First-principles data

r²SCAN ΔSCF on r²SCAN+rVV10 geometries gives a C atom (in C11H10Co2O5; bonded to O and Co; one of 5 alike) of the adsorbed product of the step CCTBA → CO* + C11H10Co2O5* (CCTBA dissociates at its Co-C bond) on pristine aluminum (111) substrate (coverage 0.91 per nm²) (remark: its lab check passed, but had no case like this; the product may have lower forms) a core-level C 1s binding energy (from the Fermi level, calibrated to one measured line) of 286.59 eV.

DFT (r2SCAN) predicts that cadmium selenide (P6$_{3}$mc) (wurtzite structure, in shear on (0001) along [1-100], other stresses relaxed) has a strain normal to the plane (at 21% shear strain) of -0.5 %, a strain normal to the plane (at 24.5% shear strain) of -0.9 %, a strain normal to the plane (at 28% shear strain) of -1.3 %, a strain normal to the plane (at 31.5% shear strain) of -1.7 % and a strain normal to the plane (at 35% shear strain) of -2.1 %.

PBEsol on r²SCAN geometries gives a-C:H (36% H) containing one added Rh atom (charge 0, mean over cells' lowest sites) (remark: not checked against measurements; the glass is a bond-switching model; the glass settled further in some cells) a solution energy (against bulk Rh) of 1.67 eV and a solution energy (against a free Rh atom) of -5.00 eV.

DFT (r2SCAN) gives a freestanding NW (wire axis ∥ [0001], D = 0.63 nm) of Al$_{3}$Ir (P6$_{3}$/mmc) (16 atoms per repeat, as Al12Ir4) (remark: this method missed its lab check on elements' work functions; partly reconstructed from the ideal cut; counted from a Fermi level inside its gap) a work function of 4.46 eV.

ωB97M-V/C-PCM//B3LYP-D4 gives the cleavage of the Si–O bond by H$_{3}$PO$_{4}$ in water for the SiF$_{3}$-OSiF$_{3}$ cluster model of SiO$_{2}$ (3 further explicit waters, etchant at 1 mol/L, associative path) (remark: this method missed its lab check; the change with temperature is unreliable) a log10 of the Eyring rate per bond in s⁻¹ (80 °C, 1 mol/L of etchant) of 5.6 and a log10 of the Eyring rate per bond in s⁻¹ (160 °C, 1 mol/L of etchant) of 4.9.

r²SCAN+rVV10 predicts that the reaction Pb* + F* + SiBr4(g) → PbBr* + SiFBr3(g) at a top Pb atom (originally bonded to 7 F) on PbF$_{2}$(111) in the β phase (1.35 nm² cell) (remark: not checked against measurements; may include a rearrangement of the surface) has a reaction energy of the ligand's uptake of -1.20 eV.

rev-vdW-DF2 gives the reaction RuHCl3* + H* → RuCl3* + H2* on the Al/Ru-terminated RuAl(110) surface (remark: this method missed its lab check; the path's real top is probably higher; probably too high; only an estimate, as no saddle converged) an activation barrier from the separately adsorbed reactants of 0.89 eV.

B3LYP-D4/C-PCM predicts that the acid hydrolysis of the Si–C bond in SiF$_{3}$-CH$_{2}$Si(OH)$_{3}$ (a cluster model of SiC or SiCO) by H$_{3}$O⁺ in aqueous solution (3 further explicit waters, etchant at 1 mol/L, associative path) (remark: this method missed its lab check; probably too high, as the hydronium must stay beside the bond) has a Gibbs energy rise at 25 °C (between the two points that set ωB97M-V's barrier) of 188.1 kJ/mol.

r²SCAN+rVV10 gives the band of the Ga-N stretch of NH2 bonded to Ga (one mode per cell) at the reacting site after the step N-H* + SiMe3(NMe2) → N-SiMe3* + HNMe2 on (10$\bar{1}$0) face of GaN whose topmost Ga atoms each carry one NH$_{2}$ and whose topmost N atoms each carry one H (1.0 nm² cell) (remark: the product may have lower forms) a mean length of the stretching bonds of 1.889 Å and a Cartesian force constant between the bond's two atoms (along the bond) of 13.5 eV/Å².

PBEsol ΔSCF on r²SCAN+rVV10 geometries gives an N atom (in C4H12HfN2; bonded to 2 C and Hf, and to Hf of the surface) of the adsorbed product of the step O-H* + O-Hf(NMe2)3* → (O)2Hf(NMe2)2* + HNMe2 (earlier: Hf(NMe2)4 binds at O-H and loses NMe2 as HNMe2) on a-HfO$_{2}$ (6.7 OH/nm²) (coverage 0.84 per nm²) (remark: its lab check passed, but had no case like this; one small patch, and a learned potential made the glass; the product may have lower forms) a core-level N 1s binding energy (from the vacuum level of the adsorbate-free surface, calibrated to one measured line) of 402.39 eV.

TASK predicts that near-interfacial O_i defect in an a-HfO$_{2}$/a-InGaZnO$_{4}$ stack (0.7 Å into the amorphous InGaZnO4 from interface 2, bonded to 1 Hf + 1 In + 1 O at charge +1, bonded to 2 Hf + 1 In at charge -2) (remark: one site in one model; shallow levels aren't counted; the defect moves or rebonds away from this site) has a stable charge with the Fermi level at the VBM of amorphous InGaZnO4 of 1 e and a stable charge with the Fermi level at the CBM of amorphous InGaZnO4 of -2 e.

hybrid DFT (HSE06) gives a manganese-for-silicon substitution in β-silicon carbide (3C polytype, charge 0, spin 3/2, about Cs symmetry, nucleus: Mn with 4 C at 1.97 to 1.99 Å, part of the defect and with the most spin) (remark: transition-metal guests' couplings missed their lab check; the orbital term is left out, and may be large) an isotropic ⁵⁵Mn hyperfine coupling a of -68.5 MHz and an axial ⁵⁵Mn hyperfine coupling b (A∥ = a + 2b) of 28.2 MHz.

transition-state theory on HSE06-D3(BJ)//r²SCAN+rVV10 with a CCSD(T) cluster correction predicts that the etch step (*O)2SiF2 + HCl(g) → (*O)SiClF2 + *OH (HCl breaking the Si-O back bond; once the site has reacted with 1 HF) on α-SiO$_{2}$ (cristobalite) (101) functionalized with 4.9 NH$_{2}$ groups per nm² (1.63 nm² cell) (remark: r2SCAN+rVV10 missed its lab check on barriers; a proton is already shared or passed in the adsorbed state; the surface is metastable, as it has a lower form) has a log10 of the rate constant of crossing the barrier in s⁻¹ (from the adsorbed state, 25 °C) of -16.3, a log10 of the rate constant of crossing the barrier in s⁻¹ (from the adsorbed state, 250 °C) of -4.0 and a log10 of the rate constant of crossing the barrier in s⁻¹ (from the adsorbed state, 600 °C) of 2.5.

r²SCAN-D4/SMD//B3LYP-D4 gives the scission of the Si-N bond of SiF$_{3}$-NHSiF$_{3}$ (a Si3N4 model cluster) by HF$_{2}$⁻ in aqueous solution (3 further explicit waters, etchant at 1 mol/L, associative path) (remark: this method missed its lab check) a Gibbs energy of the reactant complex relative to the separated reactants (25 °C) of 14.8 kJ/mol, a Gibbs energy of the first transition state relative to the separated reactants (Si-O forms, 25 °C) of 18.1 kJ/mol, a Gibbs energy of the first intermediate relative to the separated reactants (adduct, 25 °C) of -30.3 kJ/mol, a Gibbs energy of the second intermediate relative to the separated reactants (adduct, 25 °C) of -32.2 kJ/mol, a Gibbs energy of the third transition state relative to the separated reactants (Si-F forms and 2 H transfers, 25 °C) of 3.8 kJ/mol and a Gibbs energy of the third intermediate relative to the separated reactants (adduct, 25 °C) of -28.3 kJ/mol.

RPBE//rev-vdW-DF2 gives CH$_{2}$CH(a) → CH$_{2}$C(a) + H(a) on the Al-terminated (10$\bar{1}$1) face of Ni$_{2}$Al$_{3}$ an activation barrier from the adsorbed reactant of 0.72 eV.

r²SCAN+rVV10 gives a surface O atom (bonded to H and 2 Al, and to Al of the adsorbate; donating 2 H bonds to O; 0.2 Å above the adsorbate-free surface's top heavy atom) beside intact adsorbed Al(iBu)3 on hydroxylated alpha-phase Al$_{2}$O$_{3}$ (0001) with 15.3 × 10¹⁴ bridging OH groups per cm² (coverage 0.73 per nm²) a bond length O-H of 0.99 Å, a shortest bond length O-Al of 1.90 Å, a longest bond length O-Al of 2.21 Å, a bond length O-Al (to the adsorbate) of 1.95 Å and a shortest hydrogen-bond length from H to its acceptor (donated to O) of 2.05 Å.